Computed values

Within PBEsol on rescaled r2SCAN geometries, Ar bound to the C vacancy in TaC (tantalum carbide) [No. 225] (remark: not checked against measurements; the small cell strains the interstitial, raising its energy) is found to have a log10 of the vacancy concentration per host atom required to trap 50% of the Ar at 100 °C of -64.8, a log10 of the vacancy concentration per host atom required to trap 50% of the Ar at 400 °C of -35.6 and a log10 of the vacancy concentration per host atom required to trap 50% of the Ar at 800 °C of -22.0.
Ar trapped at a vacancy of Ta in TaN [P-62m] (the lowest of the inequivalent Ta sites) was studied in PBEsol on rescaled r2SCAN geometries (remark: not checked against measurements; the small cell strains the interstitial, raising its energy; includes the vacancy's move to another kind of site), where its log10 of the vacancy concentration per host atom required to trap 50% of the Ar at 100 °C equals -99.0, its log10 of the vacancy concentration per host atom required to trap 50% of the Ar at 400 °C equals -55.2 and its log10 of the vacancy concentration per host atom required to trap 50% of the Ar at 800 °C equals -35.0.
Within PBEsol on rescaled r2SCAN geometries, Ar bound to a monovacancy in Ir [No. 225] (remark: not checked against measurements; the small cell strains the interstitial, raising its energy) is found to have a log10 of the vacancy concentration per host atom required to trap 50% of the Ar at 100 °C of -123.7, a log10 of the vacancy concentration per host atom required to trap 50% of the Ar at 400 °C of -68.9 and a log10 of the vacancy concentration per host atom required to trap 50% of the Ar at 800 °C of -43.5.